Simulation summary

We ran r2SCAN with spin–orbit coupling + Boltzmann transport with a constant mean free path on SrZn<sub>2</sub> (No. 74) (r2SCAN structure, axes a < c < b) (remark: the same calculation in r2SCAN missed its lab check; a component's sign depends on the scattering that is assumed) and found that its initial slope dρ_H/dB of the ordinary Hall resistivity for B ∥ a at 295 K (negative if electron-like) is -2.29 ×10⁻¹⁰ m³/C, its ordinary Hall coefficient R<sub>0</sub> at 295 K in a weak field parallel to b (negative for electron-like carriers) is -0.497 ×10⁻¹⁰ m³/C, its normal Hall coefficient at 295 K in a weak magnetic field parallel to c (negative for n-type conduction) is 2.52 ×10⁻¹⁰ m³/C and its orientationally averaged weak-field ordinary Hall coefficient at 295 K is -0.089 ×10⁻¹⁰ m³/C.

When a PtSi(111) slab (No. 62) (outer planes as cut: Pt/Si/Pt/Si2 at depths of 0.0/0.8/1.1/1.2 Å, axes: 5.7 × 3.6 × 6.0 Å) is calculated with r2SCAN+rVV10//rev-vdW-DF2 (remark: not checked against measurements), the surface formation energy is 1.62 J/m^2.

We ran HSE06 on r2SCAN geometries on heavily indium-doped 3C-SiC (F-43m, doping concentration 1.8×10²¹ cm⁻³, 3.7% C-site substitution) (periodic array of neutral dopants, at the undoped r2SCAN lattice, no spin-orbit coupling) (remark: not checked against measurements) and found that its band velocity relative to the undoped band's (corrected for the array's band folding, valence band, at the level that one hole per dopant would reach) is 0.71, its spectral weight retained by the unfolded valence band at the level one hole per dopant would reach is 68 %, its share of the band on In (valence band, at the level that one hole per dopant would reach) is 1.6 % and its share of the band on the replaced atom before doping (valence band, at the level that one hole per dopant would reach) is 2.7 %.

When the reaction AlHBr2* → AlHBr* + Br* on W(110) is calculated with harmonic transition-state theory on optB88-vdW//rev-vdW-DF2 (remark: the same calculation in rev-vdW-DF2 missed its lab check on barriers; the saddle is mainly another motion than the bond's breaking), the log10 of the forward rate constant in s⁻¹ at 200 °C is 12.0, the log10 of the forward rate constant in s⁻¹ at 300 °C is 12.0, the log10 of the forward rate constant in s⁻¹ at 400 °C is 12.1, the log10 of the reverse rate constant in s⁻¹ at 300 °C, per site at unit coverages is 7.0 and the log10 of the fraction of gas-phase collisions with the surface that lead to reaction at 300 °C is 0.0.